{"formula": "corundum (aluminum(III) oxide)", "case": "Ni(Al)", "xc": "DD-RSH-CAM", "remark": "this charge state isn't settled", "closest nickel–oxygen distance, charge state +1 [Å]": 1.90, "displacement of Ni from the lattice site in charge state +1 [Å]": 0.10, "closest nickel–oxygen distance, charge state 0 [Å]": 1.90, "displacement of Ni from the lattice site in charge state 0 [Å]": 0.02, "closest nickel–oxygen distance, charge state -1 [Å]": 1.98, "displacement of Ni from the lattice site in charge state -1 [Å]": 0.03}
{"formula": "rutile TiO2", "sg": "P42/mnm", "case": "interstitial Ni", "xc": "HSE", "closest nickel–oxygen distance, charge state +4 [Å]": 1.80, "closest nickel–oxygen distance, charge state +3 [Å]": 1.78, "closest nickel–oxygen distance, charge state +2 [Å]": 1.89, "closest nickel–oxygen distance, charge state +1 [Å]": 1.88, "closest nickel–oxygen distance, charge state 0 [Å]": 1.89}
{"formula": "lead zirconate titanate 50/50 (Pb2ZrTiO6)", "sg": "R3m", "case": "Ni(Pb), Wyckoff 3a site, 9-fold coordinated by O, mean neighbour distance 2.77 Å", "xc": "HSE", "remark": "this charge state isn't settled", "closest nickel–oxygen distance, charge state -2 [Å]": 2.05, "displacement of Ni from the lattice site in charge state -2 [Å]": 1.55}
{"formula": "ferroelectric lithium metaniobate", "case": "Ni(Li)", "xc": "DD-RSH-CAM", "closest nickel–oxygen distance, charge state 0 [Å]": 2.07, "displacement of Ni from the lattice site in charge state 0 [Å]": 0.16, "closest nickel–oxygen distance, charge state -1 [Å]": 2.02, "displacement of Ni from the lattice site in charge state -1 [Å]": 0.17}